Computed values

- trigonal ThLi2N2 (P-3m1, no. 164): DFT-r2SCAN elastic shear modulus 65 GPa, Young's modulus of elasticity 165 GPa
- tetragonal Cu4La2Ge3As (P4mm, no. 99): DFT-r2SCAN elastic shear modulus 54 GPa, Young's modulus of elasticity 137 GPa
- monoclinic SnNiP (P21/c, no. 14): DFT-r2SCAN elastic shear modulus 59 GPa, Young's modulus of elasticity 152 GPa
- tetragonal Cr4V11 (P42/mnm, no. 136): DFT-r2SCAN elastic shear modulus 55 GPa, Young's modulus of elasticity 151 GPa